First-principles data

At the DD-PBE0 on HSE06 geometries level, a vanadium dopant on a Ga site in monoclinic Ga2O3 (charge 0, spin 1, on the Ga site with 6 O at a mean 2.00 Å, about Cs symmetry, nucleus: Ga with 4 O at 1.83 to 1.86 Å, 3.34 Å from the atom with the most spin, mean of 2 alike) shows an e²qQ/h for ⁶⁹Ga of 15.9 MHz and a Voronoi spin population of the atom of 0.003 electrons.
According to PBEsol on HSE06 geometries, a defect pair of a missing N atom and a Sn dopant on a Ga site in wurtzite GaN (charge +1, spin 1/2, about C1 symmetry, nucleus: Ga with 3 N at 1.92 to 1.94 Å, 3.4 Å from the atom with the most spin) has an e²qQ/h for ⁶⁹Ga of 49.4 MHz and a Voronoi spin population of the atom of 0.112 electrons.